Task: estimate the DFT-PBE result for ScInSn2Al2O8 (space group Pm) (at 3 GPa).
Answer: theoretical density 5.517 g/cm3, average nearest-neighbour interatomic distance 2.000 angstrom and average distance from the Sn site to its 4 nearest neighbors 2.414 angstrom